Computed values

| formula | symmetry | case | method | remark | result |
|---|---|---|---|---|---|
| ordered Cs0.75K0.25Au | Im-3m | - | AM05 | - | transverse elastic wave velocity in the polycrystal 1.084 km s⁻¹; elastic Debye temperature θD 108.2 K |
| MnPtSeS3 | Pm | - | DFT (LDA) | not the ground state; doubtful: it includes the strain energy of another functional's geometry | mixing enthalpy with respect to P2/m MnPtSe4 and P2/m MnPtS4 1.491 meV/atom |
| BaAl2S4 (barium thioaluminate) | I422 | (100) face, film thickness 15.3 Å | PBEsol+D3(BJ) | doubtful: it includes the strain energy of another functional's geometry | surface energy γ 0.49 J/m2 |
| Hf2NiSi3 | Fmmm | point defect Va_Ni^{0}, supercell size: 36 atoms | r2SCAN-L | - | DOS near EF (about ±0.4 eV) 0.272 states/eV per atom |
| Ag14GaGe | Amm2 | point defect Va_Ag^{0} (site 7 of 7), 32-atom supercell, elemental reference states | DFT-r2SCAN | - | defect formation energy 0.73 eV |
| CuO (cupric oxide) | P4/nmm | - | PBEsol+DMFT | - | maximum PM-phase persistent d-shell moment 0.831 Bohr magnetons; largest unscreened (instantaneous) d-shell local moment 0.932 Bohr magnetons |
| Pd3Cu13 | Amm2 | neutral Pd-on-Cu antisite (site 3 of 7), 32-atom cell, Pd-rich | DFT-r2SCAN | - | defect formation energy -0.15 eV |
| Ag3Cd2BiO6 | C2/m | - | WC | - | formation energy per atom -0.67 eV atom⁻¹ |